Computed values

r2SCAN + SOC gives hole transport in orthorhombic PbHfS3 (Pnma) a thermopower at 600 K for a doping level of 1e+18 cm⁻³ of 649 uV/K, a thermopower at 600 K for a doping level of 1e+19 cm⁻³ of 451 uV/K, a thermopower at 600 K for a doping level of 1e+20 cm⁻³ of 257 uV/K and a thermopower at 600 K for a doping level of 1e+21 cm⁻³ of 86 uV/K. HSE06 + SOC gives n-type carriers in monoclinic C10H8AgClN2 (C2/c) (remark: The electrons are so heavy that they may hop rather than move in bands, which the calculation assumes) a thermopower at 600 K for a doping level of 1e+18 cm⁻³ of -784 uV/K, a thermopower at 600 K for a doping level of 1e+19 cm⁻³ of -586 uV/K, a thermopower at 600 K for a doping level of 1e+20 cm⁻³ of -387 uV/K and a thermopower at 600 K for a doping level of 1e+21 cm⁻³ of -185 uV/K.